MoSi2 (space group I4/mmm), C11b structure, in shear on (010) along [100], other stresses relaxed by RPBE -> τ_true(γ = 1.4%) 2.57 GPa, τ_true(γ = 3.5%) 6.39 GPa, τ_true(γ = 7%) 12.5 GPa, τ_true(γ = 10.5%) 18.2 GPa, τ_true(γ = 14%) 23.0 GPa